DFT results

Formula; Symmetry; System; Theory; Remark; Result
gas-phase reaction ZnCl2 + H2O → ZnCl(OH) + HCl; -; -; ωB97M(2)//ωB97M-V; "not checked against measurements; the saddle lies below the separated products; the barrier from the reactants' complex may be much higher"; enthalpy of activation at 298 K (one step, relative to separated reactants) 54.8 kJ mol⁻¹
second transition state in the aqueous cleavage of the Si-N bond of Si(NH2)2F-NHSiH3 (a cluster model of silicon nitride) by acid hydrolysis with H3O⁺; -; "2 further explicit waters, etchant at 1 mol/L, associative path; at this point: 3 H transfers"; B3LYP-D4/C-PCM; -; "r(Si–N_leaving) 1.723 Å; magnitude of the unstable-mode frequency 681 cm⁻¹"
OH/H-terminated Ge(100)-(2×1) (one of each per dimer, all OH on the same side of the dimer row); -; "band of the umbrella of CH3 bonded to C (mixed with the wag of CH2 bonded to C and N; 3 modes per cell) at the reacting site after the step O-H* + Hf(NEtMe)4 → O-Hf(NEtMe)3* + HNEtMe, 1.3 nm² surface cell"; PBEsol; "not checked against measurements; the product may have lower forms; rough, from few k-points"; IR intensity per cell summed over both in-plane directions 68 km/mol
clean (111) surface of copper; -; C atom (bonded to 2 N, and to Cu of the surface) of intact adsorbed 1,3-dimethylimidazol-2-ylidene, adsorbed at an areal density of 1.14/nm²; PBEsol ΔSCF on r2SCAN+rVV10 geometries; not checked against measurements; core-level C 1s binding-energy shift (relative to C bonded to 2 N in gaseous IMe, after adding the adsorbate-free surface's work function) 0.56 eV
polar orthorhombic (Pca21) ZrO2 with Sc on 9.38% of the cation sites and V on 9.38% of the cation sites; -; stress-free, one quasi-random Zr26Sc3V3O64 cell; LDA; linear only in small fields; "εr^S (static, mean) 32.8; κ along the long axis a (static, fixed strain) 27.4; ε22^S (static) 32.4; static relative permittivity εr along the polar c-axis at constant strain 38.5"
V_O + S near the interface of a-Al2O3 on a-InGaZnO4; -; 0.4 Å into the a-Al2O3 from interface 2; HSE06; "one site in one model; the defect moves or rebonds away from this site"; "total spin magnetisation in charge state +3 1 Bohr magnetons; shortest bond length of the S atom, to O, charge state +3 1.617 Å; intrinsic atomic orbital (IAO) partial charge of S in charge state +3 0.55 e; Hirshfeld spin moment of the S atom carrying the most spin, charge state +3 0.58 Bohr magnetons"
wurtzite GaN(0001) thin-film capacitor with its top and bottom Mo(110) electrodes shorted together; -; single-domain slab with 8 cation planes, bcc molybdenum strained to fit it, atomically abrupt interfaces; r2SCAN+rVV10; "this method missed its lab check; a band edge is near the Fermi level in r2SCAN+rVV10, so carriers may spill into the film; includes any change in the interface's bonding"; "ΔφBn on switching P from pointing toward the electrode to pointing away from it -1.15 eV; thick-film-scaled ΔΦB for electrons (P away from electrode − P toward electrode) -1.10 eV; λ_eff -0.036 Å"
SiH(NMe2)3 adsorbed on TiN(111), with a full layer of O in the places of the next N, and H on one O in three; -; coverage 1.08 per nm², intact; r2SCAN+rVV10; "not checked against measurements; an idealized termination"; adsorption energy E_ads (negative = exothermic) -1.13 eV
reaction MoH2Cp2* + H* → MoH2(Cp)* + CpH* on Si-terminated tetragonal MoSi2(112); -; -; optB88-vdW//rev-vdW-DF2; this method puts whole depositions too far uphill; ΔE of reaction with adsorbates at infinite separation -1.49 eV
Zr5CdPb3; P63/mcm, no. 193; at the r2SCAN equilibrium geometry; LAK + Boltzmann transport with a constant mean free path; "the same calculation in r2SCAN missed its lab check; so anisotropic that a polycrystal's value can lie far from the mean"; "low-field ordinary Hall constant at 295 K for a field applied along the a direction (positive if hole-like) -5.34 ×10⁻¹⁰ m³/C; ordinary weak-field Hall coefficient at 295 K with the field along the c axis (negative for electron-like carriers) 15.1 ×10⁻¹⁰ m³/C; direction-averaged ordinary low-field Hall coefficient RH at 295 K (negative for electrons) 1.49 ×10⁻¹⁰ m³/C"
gas-phase dissociation GaMe2(nBu)⁻ → GaMe(nBu)⁻ + CH3; -; -; ωB97M-V//ωB97X-D3(BJ); "not checked against measurements; the ion is at best metastable"; energy of dissociation at 0 K 2.05 eV
Rh(ads) on the MnP-type RhSi(011) surface (Si termination); -; most stable bulk-truncated termination; PBEsol + transition-state theory with r2SCAN vibrations; the same calculation in r2SCAN missed its lab check on pure metals' adatoms; "log10 of the defect diffusivity along [100] in cm²/s at 300 °C -16.2; log10 of the surface diffusion coefficient for mass transport times layer thickness, δD_s in cm³/s, at 100 °C along [100] for the stoichiometric crystal -50.2; log10 of the surface diffusion coefficient for mass transport times layer thickness, δD_s in cm³/s, at 300 °C along [100] for the stoichiometric crystal -35.9; log10 of the surface diffusion coefficient for mass transport times layer thickness, δD_s in cm³/s, at 400 °C along [100] for the stoichiometric crystal -31.9"
baddeleyite-type hafnium(IV) oxide; -; Zr–H complex (Zr_Hf–H_i), total magnetic moment 1 μB for q = 0 and 0 μB for q = -1, metastable configuration at q = 0; DD-r2SCAN; one charge is never the lowest (negative U); "mass-weighted atomic displacement between the relaxed 0 and -1 charge states 3.20 amu^½ Å; maximum ionic displacement between the 0 and -1 charge states 0.56 Å"
gas-phase reaction HfF(OH)3 → Hf(OH)3 + F; -; -; ωB97M(2)//PBE0-D3(BJ); not checked against measurements; enthalpy of bond dissociation at 298 K 658.1 kJ mol⁻¹
trigonal yttrium oxide fluoride; -; substitutional C impurity at the O site (C_O); r2SCAN with HSE06 band edges; a charge may not be stable; "zero-phonon line (ZPL) for electron capture at q = +2 3.41 eV; relaxation energy for electron capture in charge state +2 1.35 eV; ⟨ħω⟩ (e⁻ capture, initial q = +2) 67 meV; lower limit of the Huang-Rhys parameter for electron capture at q = +2 20.1; classical barrier for electron capture by multiphonon emission at a center of charge +2 0.78 eV; emission linewidth at 300 K for electron capture by the +2 charge state 0.77 eV"
amorphous InGaZnO4 generated with a cooling rate of 3 K/ps; -; O atom (bonded to 1 Ga and 2 Zn at 1.80 to 1.95 Å), defect-free quenched configuration #1; HSE06 on r2SCAN geometries; "such values missed their lab check; a learned potential made the glass"; nuclear quadrupole coupling constant C_Q of ¹⁷O 2.88 MHz
calcium difluoride; Fm-3m, no. 225; As diffusing interstitially, path: the lowest for long-range travel within one plane, charge -1; r2SCAN; "a rival form or path lies close; not checked against measurements"; "lowest eigenvalue of the saddle-point elastic dipole tensor relative to the orientation-averaged ground state (positive for lattice expansion) -5.9 eV; intermediate principal value of the saddle-point elastic dipole tensor relative to the orientation-averaged ground state (positive = expansive) -0.3 eV; max. principal value of the migration dipole tensor, transition state minus orientational average of the ground state (> 0 for expansion) 7.9 eV"
bare Mo(110); -; reaction MoOF4 → MoOF3* + F*, 1.12 nm² cell, gas at 10 Pa; transition-state theory on r2SCAN+rVV10; "this method missed its lab check on sticking probabilities; an upper limit; no saddle was found"; log10 of the probability of reaction per gas-surface collision at 250 °C 0.0
tetragonal germanium(IV) oxide; -; O vacancy defect (Vac_O), most stable geometry for each charge state; HSE06; not checked against measurements; "lowest principal value of the force dipole tensor at defect charge q = 0 (positive when it dilates the crystal) -5.4 eV; P2 (q = 0), elastic dipole tensor eigenvalue with P1 ≤ P2 ≤ P3 (positive for expansion) 4.8 eV; largest eigenvalue of the defect force-dipole tensor at charge 0 (positive when the defect expands the lattice) 5.0 eV"
encounter complex in the gas-phase protolytic reaction of NiCl2 with CH3OH yielding Ni(CH3O)Cl and HCl; -; triplet multiplicity; ωB97X-D3(BJ); -; "distance between the Ni and Cl atoms whose bond is broken in the reaction 2.14 Å; Mayer bond order of the Ni–Cl bond broken in the reaction 0.96; distance between the H and O atoms whose bond is broken in the reaction 0.97 Å; Mayer bond order of the H–O bond broken in the reaction 0.94; Ni–O separation for the bond created by the reaction 2.02 Å; Ni–O Mayer BO (bond made in the reaction) 0.35"
gas-phase abstraction Ru(PhEt)(chd) + OH → Ru(cyclo[C(CHCH3)CHCHCHCHCH])(chd) + H2O; -; PhEt: ethylbenzene, chd: 1,3-cyclohexadiene; r2SCAN-D4//ωB97X-D3(BJ); the same calculation in ωB97M-V missed its lab check on activation energies; activation enthalpy ΔH‡ at 298 K for the doublet pathway from isolated reactants -90.0 kJ mol⁻¹
reaction cyclo[C(CH3)CH2CH2CHCH]* → MeCpH* + H* on Pt(111); -; MeCpH: 1-methylcyclopentadiene; r2SCAN+rVV10//rev-vdW-DF2; not checked against measurements; ΔE of reaction with adsorbates at infinite separation -0.41 eV
amorphous SiO2 film surface with an areal OH density of 4.1/nm²; -; "tricarbonyl(trimethylenemethane)ruthenium adsorbed on a full inhibitor layer of trimethoxy(propyl)silane (bound by Si(nPr)(OMe)3 + H* → SiC5H13O2* + CH4O; 2.8 per nm²), surface cell area 1.45 nm²"; r2SCAN+rVV10; "one patch of a glass that a learned potential made; the slab has a lower form"; "shortest distance from the molecule's H to an inhibitor's O 2.31 Å; Ru height of the precursor above the pristine layer's top heavy atom 2.4 Å; net Bader charge on the adsorbed molecule -0.01 e"
1.5×10²¹ cm⁻³ Ga-doped Si3Ge (P-4m2 host, Si-site dopant fraction 4.17%); -; ordered alloy, periodic array of neutral dopants, site beside 2 Si and 2 Ge, at the undoped r2SCAN lattice, site symmetry mm2, no spin-orbit coupling; TASK on r2SCAN geometries; "not checked against measurements; another form is close in energy, and other methods may prefer it"; "VBM energy of the doped crystal relative to the pristine VBM, after alignment at the host cores 0.220 eV; Bloch spectral weight of the VB edge 94 %; Ga character of the VBM 6.5 %; ΔE_CBM (doped minus undoped, host cores aligned) 0.124 eV; spectral weight PKm(k) of the conduction band edge state 98 %; Ga character of the CBM 2.5 %"
lanthanum-doped Al0.67Sc0.33N, hexagonal BN-like polymorph with planarity enforced, 8.33% cation-site doping; -; pinned to the wurtzite polymorph's (0001) surface mesh, biaxial in-plane strain of +2%, cation disorder from a single Al28Sc16La4N48 SQS; r2SCAN+rVV10; not checked against measurements; film energy relative to the wurtzite-type film 193.8 meV per formula unit
Si dangling bond (backed by three O) near the interface of SiO2 on Si(001) under 1.5% biaxial compression; -; 3.3 Å into the a-SiO2 from interface 2; HSE06; "one site in one model; one charge is only metastable; this method missed its lab check"; ΔQ between the relaxed geometries of charge states +1 and 0 3.1 amu^½ Å
amorphous In-Zn oxide (In:Zn = 2:1); -; "Zn atom (with a share of the trapped electrons; neighbours O at 1.98, 2.00 and 2.09 Å; nearest metal In at 2.58 Å; 1.82 Å from the defect) at an O vacancy (charge 0; the missing O was bonded to 3 In and 1 Zn; nearest metals In at 1.7 Å, Zn at 1.8 Å, In at 2.2 Å, In at 3.0 Å and In at 3.3 Å)"; LAK on r2SCAN geometries; "such values missed their lab check; a learned potential made the glass; it may ionize in a larger cell"; "⁶⁷Zn NQCC (C_Q) -21.3 MHz; quadrupolar asymmetry parameter ηQ 0.04"
gaseous TaCl4I; -; name: tetrachloroiodotantalum; CCSD(T)//ωB97X-D3(BJ); not checked against measurements; "ionisation energy (vertical) 9.89 eV; adiabatic ionization energy 9.19 eV; adiabatic electron affinity 2.74 eV"
one Pt atom on a free-standing octahedral (1T) HfSe2 monolayer missing one Se atom from the upper face and a nearest Se atom from the lower face; -; -; rev-vdW-DF2 on r2SCAN+rVV10 geometries; "not checked against measurements; may not be converged; the empty opening is metastable; leaving the opening costs more"; permeation barrier across the sheet, referenced to the landing site 0.95 eV
o-Hf0.5Zr0.5O2 (Pca2₁, polar); -; ε = +2% (biaxial), (111) film, Hf16Zr16O64 SQS supercell, uniform P reversal, oxygen moving across the cation planes via a Pbcm structure; HSE06 on r2SCAN+rVV10 geometries; -; theoretical E_gap (at the transition state) 5.58 eV
one F atom replacing one O atom in amorphous In-Ga-Zn oxide (In:Ga:Zn atomic ratio 3:2:1); -; charge -1, as a fluoride ion, with two electrons trapped near it, with F bonded to Zn at 2.09 Å, Ga at 2.14 Å, In at 2.16 Å; r2SCAN; "a learned potential made the glass; in a larger cell the conduction band may take its electrons"; "ω_max of the defect (harmonic, host fixed) 389 cm⁻¹; net atomic charge of that F from Bader analysis -0.80 e"
Al3Sc; Pm-3m; Ni migration by the vacancy mechanism, on Al's site, paired with a vacancy of Al; RPBE on r2SCAN geometries; "not checked against measurements; activation energies built on it missed their lab check"; "activation energy for migration in three dimensions 1.08 eV; highest saddle-point energy for solute jumps, relative to the most stable solute–vacancy pair 1.08 eV"